First-principles data

compound  method  remark  energy penalty for substitutional occupancy by Ni relative to its most stable state there [eV]  E(Ni_Rh + V_Rh pair) − E(most stable Ni state there) [eV]
Ni diffusion in bulk fcc Rh  PBEsol  the same calculation in r2SCAN missed its lab check  0.00  2.03